First-principles data

compound; space group; case; functional; remark; result
Mo4S2Se5Te; P3m1; -; MS2; -; computed band gap 0.27 eV
PbI2; -; sheet, 2L, parallel, top-layer I over bottom-layer Pb; HSEsol; -; computed smallest direct gap 3.157 eV
Ga2TeSe; -; sheet, 2L, parallel, top-layer Te over bottom-layer Se; r²SCAN+D3(BJ); doubtful; ionization potential 5.70 eV
CdZnSeS; P3m1; -; MACE-MPA-0+D3(BJ) (machine-learned potential); -; volume 23.8 Å³/atom
BiSbSe3; -; sheet, two layers, turned 180°, Se over Sb; PBE+D3(BJ); -; binding energy of the two layers 0.382 J/m²
HfSTe; C2/m; -; HSE06; -; computed band gap 0.00 eV
Ag2CuSn; Pm; -; PET-OMat-S (machine-learned potential); -; volume 17.9 Å³/atom
Ti2TaNbRu4; P4/mmm; (2,2) superlattice; PBEsol; -; volume 14.8 Å³/atom
PtRuNi2Ge4; Pm; -; PBEsol; doubtful: it relaxed to a cell whose proportions differ from the given one's by over 8%; density of states within about 0.4 eV of the Fermi level 0.400 states/eV per atom
MoWSi4; Pmmn; 2 + 2 superlattice; PBEsol; -; mean distance from W to its 10 nearest neighbours 2.611 Å
InGa2P3; P3m1; -; GFN1-xTB (tight binding); -; volume 23.4 Å³/atom
NbMo3; R-3m; -; PBEsol; -; formation energy -0.08 eV/atom
KNaLi2Te2; Pccm; (2,2) superlattice; MACE-MPA-0+D3(BJ) (machine-learned potential); -; "shear modulus (Hill average) 12.87 GPa; Young's modulus (Hill average) 33.25 GPa"
Zn4S2TeSe; P-4m2; (2,2) superlattice; PBEsol; -; hole mass (harmonic mean over directions) 0.307 m_e
InSe; -; sheet; PBE+D3(BJ); -; formation energy -0.41 eV/atom
ThZn2; P6/mmm; -; PBEsol; -; formation energy -0.26 eV/atom
BaSrPt2AsP; P-3m1; 2 + 2 superlattice; PET-OMat-S (machine-learned potential); -; elastic constant C44 25.26 GPa
In2GaSb3; P3m1; -; PBE; -; "lattice constant a 4.596 Å; lattice constant c 11.27 Å; density 5.353 g/cm³; mean distance to the nearest neighbour 2.782 Å; mean distance from Ga to its 4 nearest neighbours 2.756 Å"
CdMnS2; P3m1; -; AM05; -; largest spin moment on one atom 4.320 μB
Zn2SSe; P3m1; -; rev-vdW-DF2; -; hole mass (harmonic mean over directions) 0.314 m_e
MnFeW2Si4; Pmc21; (2,2) superlattice; r²SCAN+rVV10; -; magnetic moment 0.42 μB/atom
NaAgIn2Se4; I-4; 1 + 1 superlattice; PBEsol; -; electron effective mass 0.09 m_e
Ni6FePt; R-3m; (2,2) superlattice; PET-OMat-S (machine-learned potential); -; bulk modulus 194 GPa
InGaAl2N4; Pm; (1,1) superlattice; PBE; -; "density 5.032 g/cm³; mean distance to the nearest neighbour 1.936 Å; lattice constant a 5.266 Å; lattice constant b 3.246 Å; lattice constant c 5.687 Å; β of the conventional cell 90.18 °"